Computed values

We ran rev-vdW-DF2 on the band of the symmetric Si-Cl stretch of Cl bonded to Si (mixed with the Si-Si stretch of SiH bonded to two Cl and Si; one mode per cell) at the reacting site after the step SiHCl3(g) → SiHCl2* + Cl* (at two bonded surface atoms (bare Si and bare Si)) on Si(110) with adsorbed H covering the rest of the surface (simulation cell of 1.3 nm²) (remark: not checked against measurements; the product may have lower forms) and found that its IR intensity per cell from the dynamic dipole normal to the surface is 31 km/mol.
We ran r²SCAN+rVV10 on the band of the C-H stretch of CH3 bonded to N (the 3rd highest in wavenumber of 4 such; one mode per cell) at the reacting site after the step N-H* + Hf(NEtMe)4 → N-Hf(NEtMe)3* + HNEtMe on β-Si₃N₄(0001) with surface densities of 6.0 nm⁻² for NH₂ and 6.0 nm⁻² for NH (simulation cell of 1.5 nm²) (remark: not checked against measurements; the product may have lower forms) and found that its IR intensity per cell from the dynamic dipole normal to the surface is 36 km/mol.
When the band of the rock of CH2 bonded to C and N (mixed with the rock of CH3 bonded to C; 2 modes per cell) at the reacting site after the step O-H* + O-Hf(NEtMe)3* → (O)2Hf(NEtMe)2* + HNEtMe (earlier: Hf(NEtMe)4 binds at O-H and loses NEtMe as HNEtMe) on amorphous SiO2 with 4.1 OH per nm² (1.5 nm² cell) is calculated with rev-vdW-DF2 (remark: not checked against measurements; one small patch, and a learned potential made the glass; the product may have lower forms), the IR intensity per cell from the dynamic dipole normal to the surface is 2.0 km/mol.
We ran rev-vdW-DF2 on the band of the O-H stretch of hydrogen-bonded OH bonded to two Al (7 modes per cell) on OH-terminated α-Al₂O₃(0001) with 15.3 bridging OH nm⁻² (simulation cell of 1.4 nm²) (remark: not checked against measurements) and found that its IR intensity per cell from the dynamic dipole normal to the surface is 1.9 km/mol.
When the band of the O-H stretch of hydrogen-bonded OH bonded to two Hf (one mode per cell) at the reacting site before the step Mo(CO)6 → Mo(CO)5* + CO on hydroxyl-terminated monoclinic HfO₂(-111) with 2.3 terminal and 2.3 bridged OH per nm² (simulation cell of 1.3 nm²) is calculated with rev-vdW-DF2 (remark: not checked against measurements), the IR intensity per cell from the dynamic dipole normal to the surface is 37 km/mol.